Within r²SCAN, interstitial F in amorphous In-Ga oxide (In:Ga = 1:5) (charge -1, as a fluoride ion, with F bonded to Ga at 1.87 Å, Ga at 2.16 Å) (remark: a learned potential made the glass) is found to have a harmonic frequency of the defect's highest localized mode with the host clamped of 484 cm^-1 and an AIM charge q(F) of that atom of -0.80 e.
N on O's site in amorphous In-Ga-Zn oxide (In:Ga:Zn = 2:2:1) (at an O site originally bonded to Ga at 1.83 Å, Ga at 1.87 Å, In at 2.19 Å) was studied in r²SCAN (remark: a learned potential made the glass; not checked against measurements, and a related check on crystals missed; a single hole may be bound too weakly; one site in one model), where its donor ionization energy (+/0) equals 0.71 eV, its trap depth Ec − Et (0/-) equals 0.41 eV, its trap level Et − Ev (+/0) equals 0.76 eV and its acceptor ionization energy (0/-) equals 1.07 eV.
the exchange reaction ScBr₃(g) + Al(CH₃)₃(g) → Sc(CH₃)Br₂(g) + Al(CH₃)₂Br(g) was studied in collision-limit rate theory on CCSD(T)//ωB97X-D3(BJ) (remark: not checked against measurements; no saddle was found, and the real rate may be far lower; the pair may be trapped as a complex), where its upper bound on log10 k_HPL at 100 °C (k in cm³/molecule/s) equals -14.8, its upper bound on log10 k_HPL at 200 °C (k in cm³/molecule/s) equals -13.3, its upper bound on log10 k_HPL at 300 °C (k in cm³/molecule/s) equals -12.3 and its upper bound on log10 k_HPL at 400 °C (k in cm³/molecule/s) equals -11.6.
Within HSE, rhenium atom replacing platinum in a free-standing 1T-PtSe₂ monolayer (remark: a charge is only barely stable) is found to have a stable charge state at midgap Fermi level of 0.00 e, an upper limit of the stable charge-state range of 0.00 e and a minimum stable charge state of -1 e.